Computed values

Task: estimate the optB88-vdW//rev-vdW-DF2 result for the reaction SiH$_2$Cl$_2$* → SiH$_2$Cl* + Cl* on Ru/Si-terminated CsCl-type RuSi(110) with 2.1 trimethylenemethane (tmm) per nm² preadsorbed (0.97 nm² cell, tmm: trimethylenemethane) (remark: the same calculation in rev-vdW-DF2 missed its lab check on clean surfaces' barriers; the barrier may be far too high, as the path may not begin at the reactant's lowest pose).
Answer: reverse activation barrier from the separately adsorbed products 0.98 eV, energy of the transition state relative to the gas-phase reactant -0.76 eV and energy of the transition state less that on the clean surface, both relative to the gas -0.13 eV

Q: What does optB88-vdW//rev-vdW-DF2 give for H$_2$* dissociation to 2 H* on PF$_3$/Mo(110) at a coverage of 3.6 PF$_3$/nm² (1.12 nm² surface supercell) (remark: the same calculation in rev-vdW-DF2 missed its lab check on clean surfaces' barriers)?
A: The reverse activation barrier from the separately adsorbed products is 1.00 eV.

Q: What does RPBE//rev-vdW-DF2 give for the reaction CHC* → C2* + H* on Al/Rh-terminated RhAl(110) precovered with 15.8 Al per nm² (1.01 nm² cell) (remark: the surface itself rearranges)?
A: The reverse activation barrier from the separately adsorbed products is 1.14 eV and the energy of the transition state less that on the clean surface, both relative to the gas is 0.79 eV.

Task: estimate the RPBE//rev-vdW-DF2 result for the loss of one H atom from adsorbed CH$_3$OH to the Ir(111) surface, leaving CH$_3$O* and H*, at a CO precoverage of 3.9 per nm² (1.03 nm² surface supercell).
Answer: reverse activation barrier from the separately adsorbed products 0.44 eV and energy of the transition state less that on the clean surface, both relative to the gas 0.37 eV

Q: What does RPBE//rev-vdW-DF2 give for the reaction SiH2I2* → SiHI2* + H* on Si-terminated IrSi(011) (axes b < a < c) precovered with 8.9 Cl per nm² (1.57 nm² cell) (remark: only an estimate, as no saddle converged)?
A: The reverse activation barrier from the separately adsorbed products is 1.94 eV and the energy of the transition state relative to the gas-phase reactant is 2.59 eV.

Q: What does rev-vdW-DF2 give for the reaction SiH3Cl* → SiH2Cl* + H* on Si-terminated NiSi2(111) precovered with 1.7 PF3 per nm² (1.15 nm² cell) (remark: this method missed its lab check on clean surfaces' barriers; an adsorbed state may be short-lived)?
A: The reverse activation barrier from the separately adsorbed products is 1.52 eV.

Task: estimate the r2SCAN+rVV10//rev-vdW-DF2 result for SiCl$_4$(a) → SiCl$_3$(a) + Cl(a) on Si-terminated t-WSi$_2$(112) predosed to a coverage of 2.4 O atoms/nm² (1.24 nm² surface supercell) (remark: the same calculation in rev-vdW-DF2 missed its lab check on clean surfaces' barriers; the surface itself rearranges; the layer has a lower arrangement that the search missed; counts from the reactant's rearranged layer; the top may be too high, as its layer is in a higher form than the reactant's).
Answer: reverse activation barrier from the separately adsorbed products 2.67 eV

Task: estimate the rev-vdW-DF2 result for the reaction Al(CH3)3* → Al(CH3)2* + CH3* on Al/Ni-terminated NiAl(110) precovered with 2.4 dmap per nm² (1.64 nm² cell, dmap: 1-dimethylamino-2-propoxide) (remark: this method missed its lab check on clean surfaces' barriers; the layer rearranges into a higher form than its reference, and a lower one may exist; the layer rearranges into a lower form than its reference; the layer has a lower arrangement that the search missed; the saddle has no imaginary mode on a rigid slab).
Answer: reverse activation barrier from the separately adsorbed products 0.57 eV

Q: What does optB88-vdW//rev-vdW-DF2 give for the HCHO* → HCO* + H* step on the (0001) facet of Ru precovered with 1.3 DMBD per nm² (1.59 nm² cell, dmbd: 2,3-dimethylbutadiene) (remark: the same calculation in rev-vdW-DF2 missed its lab check on clean surfaces' barriers; an adsorbed state may be short-lived)?
A: The reverse activation barrier from the separately adsorbed products is 0.38 eV.

Q: What does r2SCAN+rVV10//rev-vdW-DF2 give for Si$_2$H$_6$* dissociation to 2 SiH$_3$* on Si-terminated C54-phase TiSi$_2$(111) with a C$_6$H$_6$ coverage of 1.7 nm⁻² (1.82 nm² surface supercell) (remark: the same calculation in rev-vdW-DF2 missed its lab check on clean surfaces' barriers; the saddle is mainly another motion than the bond's breaking; further bonds break past the saddle)?
A: The reverse activation barrier from the separately adsorbed products is 0.48 eV and the energy of the transition state relative to the gas-phase reactant is -0.57 eV.

Task: estimate the RPBE//rev-vdW-DF2 result for the reaction Si3H8* → SiH3SiH2* + SiH3* on Co/Si-terminated CoSi(100) precovered with 1.9 (EtCp) per nm² (1.56 nm² surface supercell).
Answer: reverse activation barrier from the separately adsorbed products 1.26 eV and energy of the transition state relative to the gas-phase reactant -0.77 eV

Task: estimate the r2SCAN+rVV10//rev-vdW-DF2 result for Si$_2$H$_6$* → 2 SiH$_3$* on Si-terminated NbSi$_2$(10$\bar{1}$2) with 3.9 N(CH$_3$)$_2$/nm² preadsorbed (1.53 nm² surface supercell) (remark: the same calculation in rev-vdW-DF2 missed its lab check on clean surfaces' barriers; the layer rearranges into a higher form than its reference, and a lower one may exist; an earlier saddle may be higher; the top lies below the separated reactants or products).
Answer: reverse activation barrier from the separately adsorbed products 0.68 eV and energy of the transition state relative to the gas-phase reactant -0.42 eV